Computed values

1. SbAs<sub>3</sub>Te<sub>3</sub> (Cm): PET-OMAD-S (machine-learned potential) (remark: doubtful: it includes the strain energy of another functional's geometry) mixing energy relative to Sb<sub>4</sub>Te<sub>3</sub> and As<sub>4</sub>Te<sub>3</sub> in the R-3m structure 2.856 meV/atom
2. Sb<sub>2</sub>As<sub>2</sub>Te<sub>3</sub> (Pm): r2SCAN+D3(BJ) (remark: doubtful: it includes the strain energy of another functional's geometry) mixing energy relative to Sb<sub>4</sub>Te<sub>3</sub> and As<sub>4</sub>Te<sub>3</sub> in the R-3m structure 4.769 meV/atom